Simulation summary

| compound | symmetry | case | method | remark | result |
|---|---|---|---|---|---|
| OH adlayer on Al-terminated NiAl(100) | - | lateral cell area: 1.0 nm² | RPBE//rev-vdW-DF2 | not checked against measurements | mean formation energy per adsorbate at 14.1 per nm², against H$_{2}$O(g) and H$_{2}$(g) -1.13 eV |
| bare TiN(100) | - | C atom (bonded to 2 H and O, and to Ti of the surface) of intact adsorbed HCHO, coverage 0.86 per nm² | r2SCAN on r2SCAN+rVV10 geometries | - | atoms-in-molecules (AIM) charge on C in the ground state 0.18 e; net Bader charge of the core-ionized carbon atom, core-hole charge included -0.61 e; adsorbate's uptake of Bader electrons in response to core ionisation (overstates the charge transfer) 0.60 |
| indium monophosphide | F$\bar{4}$3m, #216 | Si substituting for P at the P core of a 90° Shockley partial, Burgers vector 1/6⟨112⟩, line along ⟨110⟩, glide plane (111), core structure: glide set, with the double-period reconstruction, one defect per 16.7 Å of line | dielectric-dependent r2SCAN hybrid on r2SCAN geometries | the same calculation in r2SCAN missed its lab check in Si; includes the potential of a charged line, which depends on the cell | binding energy to the dislocation in charge state -1 (positive = attractive) 1.12 eV |
| 4H-SiC substrate with its polar faces covered by nitrided SiO$_{2}$ | - | C atom (bonded to 1 O at 1.43 Å and 3 Si at 1.91 to 1.95 Å; 3.1 Å from the defect's centre; 0.8 Å into the 4H-SiC from the interface at the C face (000-1) of 4H-SiC) at interstitial H (charge +1; 0.1 Å into the amorphous SiO2 from the interface at the C face (000-1) of 4H-SiC) in a stack | HSE06 ΔSCF | atoms' shifts narrowly missed their lab check; one small model of the interface | C 1s core-level shift (CLS) referenced to the same atom in the defect-free cell 0.59 eV |
| hexagonal wurtzite Al$_{0.75}$Sc$_{0.25}$N with a cation-site Si fraction of 8.33% and an anion-site C fraction of 8.33% | - | cell relaxed to zero stress, single Al$_{32}$Sc$_{12}$Si$_{4}$C$_{4}$N$_{44}$ SQS, all units switched together via the layered hexagonal phase | PBEsol | the same calculation in r2SCAN+rVV10 missed its lab check; real films switch at far lower fields | intrinsic coercive field from the maximum slope of the switching path, forward 14.6 MV/cm; homogeneous-switching coercive field from the path's steepest slope, backward 13.7 MV/cm |
| polar orthorhombic (Pca21) HfO2 with Al on 6.25% of the cation sites and W on 3.12% of the cation sites | - | stress-free, one quasi-random Hf29Al2WO64 cell, single domain, axis 1 the long one and 3 along the polarization as counted from fluorite | PBEsol | not checked against measurements | C$_{44}$ 85 GPa; C$_{55}$ 77 GPa; C$_{66}$ 117 GPa |
| InAlP2 | P-4m2 | Si on P's site | DD-RSH-CAM | this method missed its lab check on levels | ZPL of the conduction-band-to-defect transition (initial charge state 0) 1.63 eV; Franck-Condon shift d$_{FC}$ for capture of an electron by a center of charge 0 0.29 eV; mean phonon energy ħω for electron capture at q = 0 33 meV; lower limit of the Huang-Rhys parameter for electron capture at q = 0 8.8; configuration-coordinate crossing-point barrier for electron capture by the 0 charge state 1.56 eV; emission peak energy for radiative electron capture in charge state 0 1.35 eV |
| one CH$_{4}$ molecule on free-standing trigonal-prismatic (1H) monolayer MoS$_{2}$ with a single-ring pore of three Mo and three S columns | - | - | r2SCAN+rVV10 | r2SCAN+rVV10 missed its lab check on the few such cases measured; the empty sheet may be in a higher spin state; the well may be in a higher spin state; the molecule can also react with the sheet | ΔE$_{ads}$ in the physisorption well (negative when bound) -0.410 eV |
| amorphous In-Zn oxide (In:Zn = 1:5) | - | In atom (bonded to 4 O and 2 H; to 5 O without the defect; 1.92 Å from the defect) at an O vacancy holding two H (charge 0; as two H on metals; the missing O was bonded to 2 In and 2 Zn; nearest metals Zn at 1.9 Å, In at 2.2 Å, In at 2.5 Å, Zn at 2.7 Å and Zn at 3.6 Å) | HSE06 on r2SCAN geometries | such values missed their lab check, which had only other elements; a learned potential made the glass | indium-115 quadrupolar coupling C_Q 225 MHz |
| Fe adatom on Mo(211) | - | - | transition-state theory on RPBE with r2SCAN+rVV10's prefactor | the same calculation in r2SCAN+rVV10 missed its lab check on barriers | surface-diffusion hop rate per path, lowest-barrier direction, 25 °C 150000 s⁻¹; surface-diffusion hop rate per path, lowest-barrier direction, 100 °C 4.4e+06 s⁻¹; surface-diffusion hop rate per path, lowest-barrier direction, 250 °C 2.1e+08 s⁻¹; surface-diffusion hop rate per path, lowest-barrier direction, 400 °C 1.8e+09 s⁻¹ |
| diamond cubic Si | Fd-3m | C on Si's site next to C on Si's site, net spin 1 μB at charge -1 and 0 μB at charge -2 | r2SCAN + one-dimensional multiphonon theory with HSE06 coupling | the pair isn't bound at some charges; from an extrapolated curve; other routes probably dominate; such values missed their lab check badly, and real capture can be far faster | σ$_{p}$ (direct multiphonon, 300 K, q = -2) 2.9e-23 cm² |
| bare monoclinic HfO2(-111) | - | reaction SiMe3(NHSiMe3) → SiMe3* + NHSiMe3* (dissociative adsorption), 1.31 nm² cell | r2SCAN+rVV10 | - | length of the newly formed Si–O bond in the product 1.66 Å; length of the newly formed N–Hf bond in the product 2.45 Å |
| amorphous In-Ga-Zn-O (In:Ga:Zn = 5:1:3) | - | In atom (with a share of the trapped electrons; neighbours O at 2.16, 2.18, 2.23 and 2.28 Å; nearest metal Ga at 2.86 Å; 2.08 Å from the defect) at an O vacancy holding one H (charge -1; as H on metal; the missing O was bonded to 2 In, 1 Ga and 1 Zn; nearest metals Ga at 1.8 Å, In at 2.1 Å, In at 2.2 Å, Zn at 2.2 Å and In at 3.5 Å) | LAK ΔSCF on r2SCAN geometries | not checked against measurements; a learned potential made the glass; it may ionize in a larger cell; metals trap two of the electrons, and in HSE06 such forms are almost never as stable as charge +1; without the cell's charged background, about 0.2 eV higher per unit of positive charge | In 3d XPS binding energy shift vs. the mean over In atoms in the defect-free film -0.56 eV |
| first transition state in the aqueous cleavage of the Si-H bond of Si(SiH3)3-H (a cluster model of silicon) by HF2⁻ | - | 1 further explicit water, etchant at 1 mol/L, associative path; at this point: Si-F forms | B3LYP-D4/C-PCM | - | Si–H distance to the leaving group 1.489 Å; magnitude of the imaginary vibrational frequency 72 cm-1; Si-F distance (forming bond) 2.039 Å; forming bond–leaving group bond angle 83 degrees |
| aqueous half-reaction [Cu(NO3)3(H2O)3]⁻ + e⁻ ⇌ [Cu(NO3)3(H2O)]²⁻ + 2 H2O | - | ligand, in any protonation state: nitrate | ωB97M-V/SMD//B3LYP-D4 with 12 explicit outer waters | the method's mean absolute error on like measurements is 0.19 V | E° vs SHE 0.10 V |
| splitting of Si(OSiH$_{3}$)(CH$_{3}$)$_{2}$–OSiH$_{3}$ (a cluster mimicking low-k organosilica) at the Si–O bond by H$_{3}$PO$_{4}$ and H$_{3}$O⁺ acting together in water | - | 3 extra explicit H2O, [preassociated etchant] = 1 M, associative mechanism | r2SCAN-D4/SMD//B3LYP-D4 | this method missed its lab check | ΔG(separated reactants → reactant complex) at 25 °C 24.9 kJ mol⁻¹; Gibbs energy of activation for TS1 measured from the separated reactants (Si-O formation and H transfer, 25 °C) 87.2 kJ mol⁻¹; ΔG(separated reactants → intermediate adduct) at 25 °C 79.5 kJ mol⁻¹; free-energy change from the separated reactants to the second transition state (Si–O bond scission accompanied by hydrogen transfer) at 25 °C 80.3 kJ mol⁻¹; Gibbs energy ΔG of the post-reactive complex relative to the reactants at infinite separation (25 °C) 32.9 kJ mol⁻¹ |
| indium gallium zinc oxide | P2/m, #10 | pair made of a lithium atom occupying a zinc lattice site and a lithium atom occupying a zinc lattice site (Li$_{\mathrm{Zn}}$–Li$_{\mathrm{Zn}}$), no cation disorder, net spin moment per supercell 1 μB in charge state +1 and 0 μB in charge state 0 | HSE06 | from an extrapolated curve; such values missed their lab check | ΔE$_{rel}$ at q = +1, initial geometry q = 0 1.17 eV; Huang–Rhys S of the final charge state +1 after a vertical transition at the geometry of charge state 0 43 |
| Al on a Si site at the Si-terminated CoSi$_{2}$(111)/bcc Ta(110) coincidence interface | - | 1.22 nm² of interface per solute atom, supercell with 5:8 surface cells, rotation angle 24.7°, in-plane strains in Ta of 0.5% and -1.5% | PBEsol | not checked against measurements; an idealized interface, with no sites tried inside the Ta | impurity segregation energy at the most favourable site with respect to a substitutional lattice site in bulk CoSi$_{2}$ (negative = exothermic) -0.34 eV |
| theta-aluminium oxide | - | nitrogen atom occupying an oxygen lattice site (N$_{\mathrm{O}}$), O sublattice position coordinated by 3 Al atoms, mean separation 1.79 Å, total spin magnetization 0 μB (charge state +1), 1 μB (charge state 0) | HISS | a lower electronic state was found; such barriers missed their lab check, and real ones can be far lower | classical hole capture barrier at charge 0 from the configuration coordinate diagram 0.11 eV |
| HfSiO4 | I41/amd | Ti on Hf's site next to Y on Hf's site, charge -1, atom: Y with 8 O at 2.22 to 2.41 Å, part of the defect | PBEsol ΔSCF on r2SCAN geometries | such values missed their lab check, which had only other elements | Y 3d core-level binding energy shift relative to substitutional Y on the Hf site in charge state -1 0.04 eV |
| interstitial H in the SiO$_{2}$/Si(001) interface region | - | interface 1, 0.5 Å deep in Si, 2 bonded Si neighbours when charged +1, 1 when charged -1 | HSE06 | one site in one model; its depth differs with its charge | total spin magnetization in charge state +1 0.00 Bohr magnetons; length of the shortest bond formed by the H atom, with Si, charge state +1 1.593 Å; Q(H) from IAO analysis, charge state +1 -0.17 e |
| hexagonal lanthanum(III) oxide | - | pair made of a nitrogen atom occupying an oxygen lattice site and a strontium atom occupying a lanthanum lattice site (N$_{\mathrm{O}}$–Sr$_{\mathrm{La}}$), charge +3, spin 1/2, on the O site with 4 La at a mean 2.39 Å, about C1 symmetry, nucleus: N with 2 O at 1.35 Å, 1 Sr at 2.66 Å and 3 La at 2.68 to 3.29 Å, part of the defect and with the most spin | r2SCAN on HSE06 geometries | in a test radical the isotropic part was over 25% off the all-electron value | isotropic ¹⁴N hfcc 49.4 MHz; nitrogen-14 anisotropic hyperfine parameter (A∥ − a)/2 35.1 MHz |
| rutile GeO2 | P42/mnm | Ni on Ge's site, charge -1, spin 1/2, about D2h symmetry, nucleus: Ni with 6 O at 1.88 to 2.00 Å, part of the defect and with the most spin | DD-PBE0 on HSE06 geometries | - | integrated spin magnetization in the atom's Voronoi volume 0.900 electrons |
| rhombohedral perovskite lanthanum aluminum oxide | - | rhenium atom occupying an aluminum lattice site (Re$_{\mathrm{Al}}$) | r2SCAN | - | shortest Re–O separation, defect charge -2 2.10 Å; displacement of Re from the lattice site in charge state -2 0.01 Å |